formula & space group & theory & site magnetic moment (max.) [μB] & spontaneous magnetization [T] & FM stabilisation energy against the most favourable competing order [meV per magnetic atom] \\
\hline
monoclinic MnBe$_4$O$_5$ & P2$_1$, no. 4 & r2SCAN+U & 3.75 & 0.00 & -389 \\